{"compound": "PdZrO4", "space_group": "P2/c", "method": "r2SCAN meta-GGA", "density [g/cm3]": 6.26, "energy relative to competing phases [meV per atom]": 100, "cohesive energy of the solid [eV per atom]": 5.52}
{"compound": "hexagonal Ba-Pt-Al compound BaPtAl", "space_group": "P-6m2", "method": "r2SCAN meta-GGA", "density [g/cm3]": 7.23, "energy relative to competing phases [meV per atom]": 121, "cohesive energy of the solid [eV per atom]": 4.57, "total DOS at the Fermi energy [per eV per atom]": 1.03}